Computed values

We ran DD-PBE0 on HSE06 geometries on a pair made of a Sc dopant on a Ga site and interstitial N in GaN (charge +2, spin 1/2, about Cs symmetry, nucleus: Ga with 4 N at 1.94 to 1.96 Å, 3.57 Å from the atom with the most spin) and found that its ⁶⁹Ga quadrupole coupling constant is -4.89 MHz and its atomic spin population (Voronoi partitioning) is -0.001 electrons.